Calculated properties

zinc silicate [I4̄2m, no. 121], under 3 GPa pressure
functional: DFT (r2SCAN)
calculated band gap: 3.36 eV
observed: Zn2SiO4 (willemite, R-3) at ambient pressure: band gap 5.4 eV